Compound	Space group	System	Method	Result
Ir2AsPO8	Imm2	-	r2SCAN	magnetic moment per atom 0.00 μB/atom
MgHgIrCu3	R3m	-	BEEF-vdW	DOS within ~0.4 eV of E_F 0.432 states/eV per atom; ΔH_mix relative to Mg2IrCu3 (R-3m) and Hg2IrCu3 (R-3m) -29.93 meV per atom
NaAl2S3I	Cm	-2.25% biaxial strain in the (001) plane	PBEsol	static dielectric constant κ 6.9
Ti6PdAg	Pm-3	-	PBEsol	DOS within ~0.2 eV of E_F 1.254 states/eV per atom; G_H 51.48 GPa; isotropic Young's modulus in the Voigt–Reuss–Hill (VRH) scheme 137.7 GPa; elastic stiffness constant C11 239.1 GPa; elastic stiffness constant C12 92.61 GPa; elastic stiffness constant C44 40.53 GPa